{"compound": "rhombohedral Na6LaBi3", "space_group": "R-3m", "system": "temperature: 900, bands: hse06, carriers: electrons, doping: 19", "method": "r2SCAN's bands fitted to HSE06's (with spin-orbit coupling)", "HSE06+SOC band gap of the bands used [eV]": 0.29}
{"compound": "trigonal Bi4Te", "space_group": "P-3m1", "method": "r2SCAN+rVV10", "cell volume per atom [A^3/atom]": 35.3}